Simulation summary

tetragonal In₂GaAs₃ [I4̄m2], neutral As_{Ga}, 30-atom host supercell, chemical potentials taken from the elemental phases | PBE+D3(BJ) (remark: doubtful: it includes the strain energy of another functional's geometry) | energy of formation: 1.81 eV
L21 LaCu₂In, neutral In_{La}, 32-atom host supercell, chemical potentials taken from the elemental phases | DFT-PBE (remark: doubtful: it includes the strain energy of another functional's geometry) | energy of formation: 1.51 eV
hexagonal InScO₃ [P6₃/mmc], neutral V_{O} (3-fold site), 30-atom host supercell, chemical potentials taken from the elemental phases | DFT-PBE (remark: doubtful: it includes the strain energy of another functional's geometry) | energy of formation: 6.17 eV
hexagonal ordered Ta₀.₂Nb₀.₈N [P6̄m2], neutral V_{N} (site 3 of 3), 40-atom host supercell, chemical potentials taken from the elemental phases | PET-OMat-S (machine-learned potential) | energy of formation: 3.59 eV
TaWSSe3 [P3m1], neutral Se vacancy (site 2 of 3), 24-atom cell, from the pure elements | PBE+D3(BJ) | energy of formation: 3.52 eV
FeSiAs [F-43m], neutral As-on-Si antisite, 24-atom cell, from the pure elements | revTPSS (remark: doubtful: it includes the strain energy of another functional's geometry) | energy of formation: 0.28 eV
rhombohedral ordered Cd₀.₅Zn₀.₅S [R3m], neutral Zn_{S} (next to 3 Cd and 1 Zn), 28-atom host supercell, chemical potentials taken from the elemental phases | DFT-PBEsol | energy of formation: 3.94 eV
hexagonal ZrMoN₂ [P6̄m2], neutral V_{N}, 36-atom host supercell, chemical potentials taken from the elemental phases | MACE-MPA-0 (machine-learned potential) | energy of formation: 2.32 eV